Calculated properties

When sillenite Bi12AlO20 is calculated with DFT-r2SCAN, the net magnetic moment μ is 0.0 μB per atom. When NdNiRu [Imma] is calculated with DFT-r2SCAN (remark: 4f moments left out; the magnetic order is undecided), the net magnetic moment μ is 0.1 μB per atom.